PBEsol on HSE06 geometries gives Os on Mg's site in MgO (Fm-3m) (charge +1, spin 1/2, about D4h symmetry, nucleus: O with 1 Os at 2.07 Å and 5 Mg at 2.13 to 2.16 Å, 2.07 Å from the atom with the most spin, mean of 4 alike) a Fermi contact hyperfine coupling a_iso of ¹⁷O of -1.12 MHz, an anisotropic ¹⁷O hyperfine coupling constant b (A∥ = a + 2b) of -9.54 MHz, a ¹⁷O NQCC of -3.80 MHz and a net unpaired spin inside the atomic Voronoi polyhedron of 0.063 electrons.